When Ba replacing C in β-silicon carbide (charge state +4, free-carrier scattering neglected, defect concentration 1 × 10²⁰ cm⁻³) is calculated with PBEsol (partly with r2SCAN force constants) + T-matrix and Boltzmann transport (remark: the same calculation in r2SCAN missed its lab check on dopants that give free carriers; from a small supercell, whose images affect the defect strongly), the mean phonon-defect scattering rate from the mass change alone (2 THz) is 2.2 ns⁻¹, the mean phonon-defect scattering rate from the mass change alone (3 THz) is 22 ns⁻¹, the mean phonon-defect scattering rate from the mass change alone (4 THz) is 250 ns⁻¹, the mean phonon-defect scattering rate from the mass change alone (6 THz) is 170 ns⁻¹, the mean phonon-defect scattering rate from the mass change alone (8 THz) is 72 ns⁻¹ and the mean phonon-defect scattering rate from the mass change alone (12 THz) is 90 ns⁻¹.